bis(1-dimethylamino-2-propoxo)copper adsorbed on α-cristobalite SiO2(101) with 4.9 single silanols per nm² (molecular adsorption, coverage 0.61 nm⁻²) was studied in HSE06-D3//r2SCAN+rVV10 (remark: the same calculation in r2SCAN+rVV10 missed its lab check), where its adsorption energy (negative if bound) equals -1.97 eV.